Calculated properties

RPBE gives Cu diffusion along the (21-31) twin boundary in hcp Ru (remark: the same calculation in r2SCAN missed its lab check) an energy of Cu in the substitutional position above its ground-state configuration there of 0.00 eV, an energy difference between the substitutional Cu–vacancy pair on Ru sites and the most stable state of Cu there of 1.21 eV and a relative energy of the Cu interstitial or interstitialcy, referenced to the most stable Cu state there of 1.15 eV. RPBE predicts that in-plane diffusion of Cu in the Σ = 7 (321)[-111] symmetric tilt grain boundary of Al (fcc) (remark: the same calculation in r2SCAN missed its lab check) has an energy of Cu in the substitutional position above its ground-state configuration there of 0.00 eV, an energy difference between the substitutional Cu–vacancy pair on Al sites and the most stable state of Cu there of 0.29 eV and a relative energy of the Cu interstitial or interstitialcy, referenced to the most stable Cu state there of 0.12 eV.